First-principles data

With r2SCAN+U+rVV10, we obtain for triclinic MnBa₂TlCl₈ (P1̄, No. 2) an average partial charge on thallium by Bader partitioning of 0.80 e, an average partial charge on barium by Bader partitioning of 1.62 e, an average partial charge on manganese by Bader partitioning of 1.59 e and an average partial charge on chlorine by Bader partitioning of -0.70 e.
Calculations on monoclinic La₆P₂NS₃ (C2/m, No. 12) with r2SCAN+rVV10 yield a N 2p electron count per atom (filled states) of 4.0, an occupied N 2p band centre relative to EF of -2.64 eV, a S 3p electron count per atom (filled states) of 4.6 and an occupied S 3p band centre relative to EF of -4.26 eV.
Calculations on tetragonal Ga₂ZnAgSr (I4̄m2, No. 119) with DFT-r2SCAN yield a principal EFG component Vzz at the Sr site of 1.43 ×10²¹ V/m², an asymmetry parameter of the electric field gradient at Sr of 0.00, a magnitude of the Sr quadrupole coupling constant of 10.6 MHz, a highest Sr NQR frequency of 1.76 MHz, a principal EFG component Vzz at the Ag site of 0.96 ×10²¹ V/m² and an asymmetry parameter of the electric field gradient at Ag of 0.00.
With DFT-r2SCAN, we obtain for tetragonal GaZn₂SiAs₄ (I4̄2m, No. 121) a density of states at the Fermi level of 0.36 per eV per atom.
Calculations on CuGe13Si17P (Pm) with DFT-r2SCAN yield a principal EFG component Vzz at the Cu site of 14.8 ×10²¹ V/m², an asymmetry parameter of the electric field gradient at Cu of 0.61, a magnitude of the Cu quadrupole coupling constant of 78.6 MHz, a highest Cu NQR frequency of 41.7 MHz, a principal EFG component Vzz at the P site of -6.53 ×10²¹ V/m² and an asymmetry parameter of the electric field gradient at P of 0.75.
With r2SCAN+rVV10, we obtain for Ra2HgO2Br2 (C2/m) a ⟨V_Bader⟩(Ra) of 30.0 Å3, a ⟨V_Bader⟩(Hg) of 25.2 Å3, a ⟨V_Bader⟩(O) of 16.0 Å3 and a ⟨V_Bader⟩(Br) of 38.2 Å3.
Calculations on hexagonal Rh₆CrW (P6̄m2, No. 187) with DFT-r2SCAN yield a W 5d electron count per atom (filled states) of 4.7, an occupied W 5d band centre relative to EF of -3.56 eV, a Cr 3d electron count per atom (filled states) of 4.9, an occupied Cr 3d band centre relative to EF of -2.32 eV, a Rh 4d electron count per atom (filled states) of 8.2 and an occupied Rh 4d band centre relative to EF of -3.28 eV.
Calculations on rhombohedral Pt₃PdS₈ (R3̄m, No. 166) with r2SCAN+rVV10 yield a first-neighbor distance r(Pt–S) of 2.38 Å and a first-neighbor distance r(Pd–S) of 2.39 Å.
Calculations on monoclinic NpMnKTe₃ (P2₁/m, No. 11) with r2SCAN+rVV10 yield a magnitude of the Mn quadrupole coupling constant of 14.1 MHz and a highest Mn NQR frequency of 4.07 MHz.
Calculations on monoclinic OsAlCa₂O₆ (P2₁/c, No. 14) with DFT-r2SCAN yield a ⟨V_Bader⟩(Ca) of 11.0 Å3, a ⟨V_Bader⟩(Al) of 3.2 Å3, a ⟨V_Bader⟩(Os) of 10.5 Å3 and a ⟨V_Bader⟩(O) of 12.0 Å3.
Calculations on monoclinic PtAg₂F₈ (C2/m, No. 12) with DFT-r2SCAN yield an average partial charge on silver by Bader partitioning of 1.30 e, an average partial charge on platinum by Bader partitioning of 2.08 e and an average partial charge on fluorine by Bader partitioning of -0.58 e.
With r2SCAN+U+rVV10, we obtain for triclinic TcCoO₄Br (P1̄, No. 2) a ΔE_hull of 30 meV/atom and a mass density of 4.37 g/cm3.